Calculated properties

According to rev-vdW-DF2, a sheet of tolbachite (CuCl2) in C2/m (1 layer) has a cleavage energy E_cl of 0.21 J/m^2.
According to LDA+SOC, the (100) surface of As₂MnPdSr in No. 119 (film 4.2 angstroms in thickness) has a magnetization M of 0.60 μB/atom.
At the optB88-vdW level, Na substituting for As (6-fold site) in As2Se3 in C2/m (1 in 12) (remark: doubtful: it includes the strain energy of another functional's geometry) shows an energy of substitution of -0.41 eV.
According to PBEsol, Rh-site Fe (10-fold site) in Ga₆Rh₄Y in No. 187 (substituted fraction x = 1/12) has an electronic density of states near the Fermi level (within about 0.4 eV) of 0.452 states/eV per atom.
According to HISS, Ag₃Al₅ in No. 99 has an electronic density of states near the Fermi level (within about 0.4 eV) of 0.249 states/eV per atom.
According to MS1, scandium(III) telluride in No. 11 (remark: doubtful: it includes the strain energy of another functional's geometry) has a heat of formation of -1.30 eV per atom.
At the r2SCAN level, Ag₂BaSe₂SiTe₂ in No. 5 shows a cell parameter a of 10.16 angstrom, a unit cell dimension b of 8.555 angstrom and a c-axis length of 7.279 angstrom.
According to PBEsol, Sc2VAsO8 in I-4m2 has a Debye temperature (elastic) of 566.5 K.
According to HSEsol, Fe₃NPt in No. 221 has a maximum site-projected spin moment of 2.973 μB.
At the PET-OMat-S (machine-learned potential) level, the (010) surface of Hf2Se3 in C2/c (5.6 Å film) shows a surface energy γ of 0.63 J/m^2.
According to HSE06, Zn-site Pb in stannite CZTS (substituted fraction x = 1/4) (remark: doubtful: it includes the strain energy of another functional's geometry) has an energy of substitution of 2.01 eV.
According to HSE06, the neutral Ba self-interstitial in Au₂Ba₄O₈Sr in No. 139 (calculated in a cell of 30 atoms) has a calculated max. energy gap near E_F of 1.236 eV, a calculated electronic gap between occupied and empty levels of 1.016 eV, a M_tot per cell of 2 μB and a maximum site-projected spin moment of 0.472 μB.